First-principles data

Formula	Space group	Method	Static refractive index n(0)	Optical permittivity ε_opt	Refractive index at a wavelength of 589 nm	Optical birefringence (λ → ∞)	Birefringence at 589 nm	Direct-transition absorption onset at α = 1 × 10⁴ cm⁻¹ [eV]	lab value
KCd2Zn2P3	R-3m, No. 166	r2SCAN shifted to the HSE06 gap	3.06	9.36	3.50	0.225	0.148	1.13	-
tetragonal thallium monoselenide	-	r2SCAN+rVV10 shifted to the HSE06 gap	3.30	10.9	3.96	0.182	0.495	1.34	electronic permittivity = 12
Li2AgP4O12	P-1, No. 2	r2SCAN shifted to the HSE06 gap	1.68	2.81	1.74	0.219	0.322	2.51	-
BiPdSbO6	P312, No. 149	r2SCAN shifted to the HSE06 gap	2.51	6.32	2.79	0.082	0.055	2.59	-